DFT-r2SCAN run on Fe9PtPd2 (P-3m1), (0001) surface, 6.4 Å film finished: net spin moment = 2.31 μ_B/atom
DFT-HSE06 run on MnRh6Al5 (Cmmm), (010)-oriented surface, film 18.9 angstroms in thickness finished: net spin moment = 0.40 μ_B/atom